Pt2Si (I4/mmm), self-supporting film (orientation (112), thickness 1.22 nm), conduction along [11-1] at 300 K, 6 atomic planes thick by r²SCAN (remark: not checked against measurements) -> ballistic conductance per width (Fermi level shifted by -0.2 eV) 9.18 G₀/nm, ballistic conductance per width (Fermi level shifted by -0.1 eV) 8.79 G₀/nm, ballistic conductance per width (Fermi level shifted by +0.1 eV) 7.91 G₀/nm, ballistic conductance per width (Fermi level shifted by +0.2 eV) 9.92 G₀/nm
freestanding ZrO2 membrane with (100) faces and 6 cation layers, derived from the polar oIII polymorph (Pca2_1), polar axis c, 1×2 cell, bare, 1 Mg for Zr and 1 O vacancy per 51 Å² cell, dopants in the middle layers by r2SCAN+rVV10 (remark: not checked against measurements; the doped film is only metastable; the k-mesh can miss a band edge) -> ionisation energy (face with the higher vacuum level) 7.58 eV, ionisation energy (face with the lower vacuum level) 7.41 eV, electron affinity (face with the higher vacuum level) 3.74 eV, electron affinity (face with the lower vacuum level) 3.57 eV, calculated band gap (counting any surface states) 3.84 eV
monoclinic HfO2 (P21/c), S on O's site next to interstitial Cu, charge +2, spin 1/2, on the O site with 3 Hf at a mean 2.08 Å, about C1 symmetry, nucleus: O with 1 Cu at 1.95 Å and 3 Hf at 2.14 to 2.18 Å, 1.95 Å from the atom with the most spin by PBEsol on HSE06 geometries -> isotropic ¹⁷O hyperfine coupling a -24.2 MHz, axial ¹⁷O hyperfine coupling b (A∥ = a + 2b) -15.5 MHz, quadrupole coupling eQVzz/h of ¹⁷O -3.24 MHz, net spin on the atom (in its Voronoi cell) 0.093 electrons
clean (-111) facet of m-ZrO2, reaction Zr* + GeCl4(g) → [1 Ge in Zr's place]* + ZrCl4(g) at a top Zr atom (originally bonded to 6 O), surface area of 1.33 nm² per cell by rev-vdW-DF2//r2SCAN+rVV10 (remark: not checked against measurements) -> reaction energy of the conversion 2.24 eV